Compound, Space group, System, Theory, Result, experiment
Mg4Pd2Zn3, P-3m1, -, r2SCAN meta-GGA, formation energy -0.4 eV/atom, -
LiCd2InS4, I-42m, -, r2SCAN meta-GGA, nearest neighbours (Li–S) 2.45 Å; nearest neighbours (In–S) 2.48 Å; nearest neighbours (Cd–S) 2.54 Å, -
CuMnTe3, P-1, -, r2SCAN+rVV10, volume 26 Å³/atom, -
RbBa2USe5, Immm, -, HSE06 hybrid DFT, computed least direct gap 1.60 eV, -
Sr2RhTaO6, Fm-3m, -, r2SCAN meta-GGA, field gradient Vzz (Sr) 0.00 ×10²¹ V/m²; field gradient Vzz (Rh) 0.00 ×10²¹ V/m²; field gradient Vzz (Ta) 0.00 ×10²¹ V/m²; field gradient Vzz (O) 7.06 ×10²¹ V/m²; field gradient's asymmetry (O) 0.00; quadrupole coupling size (O) 4.37 MHz, -
Y2ZrInC, P4/mmm, -, r2SCAN meta-GGA, field gradient Vzz (Y) -19.3 ×10²¹ V/m²; field gradient's asymmetry (Y) 0.16; field gradient Vzz (Zr) -29.5 ×10²¹ V/m²; field gradient's asymmetry (Zr) 0.00; quadrupole coupling size (Zr) 126 MHz; highest NQR line (Zr) 37.7 MHz, -
RbKLiAs, R3m, -, r2SCAN+rVV10, energy above hull 83 meV/atom; cohesive energy 2.11 eV/atom; density 2.71 g/cm³, -
Cs2TeSe4, C2/m, -, r2SCAN+rVV10 shifted to the HSE06 gap, refractive index at 589 nm (at 38° from a) 2.82; refractive index at 589 nm (along b) 3.67; refractive index at 589 nm (at 12° from c) 3.66, -
YPt2Zn5, Immm, -, r2SCAN meta-GGA, nearest neighbours (Pt–Zn) 2.52 Å; nearest neighbours (Y–Pt) 2.98 Å, -
YRhSi3, I4mm, -, r2SCAN meta-GGA, absorption of a small sphere in water (400 to 700 nm) 12 μm²/μm³; absorption of a small sphere in water (700 to 1350 nm) 4.6 μm²/μm³, -
CoRuO4, I41md, Ru-99 Moessbauer spectrometry, r2SCAN meta-GGA, isomer shift against Ru metal (Ru) -0.01 mm/s; quadrupole coupling (Ru) 1.15 mm/s; field gradient Vzz (Ru) 14.8 ×10²¹ V/m²; field gradient's asymmetry (Ru) 0.96, -
Zn2In2S5, R3m, -, HSE06 hybrid DFT, computed least direct gap 0.86 eV; computed band gap with spin-orbit coupling 0.84 eV, "band gap 2.7 eV (IIIa, 300 K, direct, E perpendicular to c, absorption), band gap 2.62 eV (IIIa, 300 K, direct, E perpendicular to c, reflection)"